A (010)-oriented surface of ScAlN2 (scandium aluminum nitride) (Pmmn, #59) (10.9 Å thick film) was studied in DFT-r2SCAN, where its calculated smallest valence-to-conduction band gap at the same k-point equals 1.507 eV.
A (0001) film of Ge3N4 (t ≈ 8 Å, outermost N atoms replaced with As) was studied in RPBE, where its calculated smallest valence-to-conduction band gap at the same k-point equals 0.971 eV.
In experiments on bulk CdTe (F-43m), the band gap is 1.5 eV (bulk). A (110)-oriented surface of CdTe (cadmium telluride) (14.0 Å thick film) was studied in DFT-PBE, where its calculated smallest valence-to-conduction band gap at the same k-point equals 1.145 eV.
Within r2SCAN+rVV10, a sheet of TiSnS4 (titanium tin sulfide) (C2/m, #12) (2 layers thick) is found to have a calculated smallest valence-to-conduction band gap at the same k-point of 0.977 eV.
Measurements on bulk GaP (F-43m) find a smallest direct gap of 2.9 eV. The (110) surface of zinc-blende GaP (F-43m) (5.8 Å film) was studied in DFT (LDA), where its calculated smallest valence-to-conduction band gap at the same k-point equals 0.818 eV.
When GaP0.5As0.5 (alloy, F-43m) is measured, the smallest direct gap is 2.04 eV (polycrystal, 1e+17 carriers per cm³, 300 K, electroreflectance). Within HSE06@PBE, the (110) surface of chalcopyrite Ga2PAs (I-42d) (9.8 Å film) is found to have a calculated smallest valence-to-conduction band gap at the same k-point of 1.853 eV.
As measured, bulk HfO2 (phase not stated) has a smallest direct gap of 5.9 eV. A (100)-oriented surface of HfO2 (hafnium oxide) (P42/nmc, #137) (3.5 Å thick film) was studied in HSE06@PBE, where its calculated smallest valence-to-conduction band gap at the same k-point equals 5.737 eV.
A (110)-oriented surface of Cd3SeS2 (Cmc21, #36) (6.3 Å thick film) was studied in HSE06@PBE, where its calculated smallest valence-to-conduction band gap at the same k-point equals 2.799 eV.